DFT results

1. Na4PNF2 (P3m1, #156), pressure: 9 GPa: LDA volume 13 Å³/atom
2. AuLiTe4 (gold lithium telluride) (P2/c, #13): GGA-PBEsol calculated smallest direct gap 0.671 eV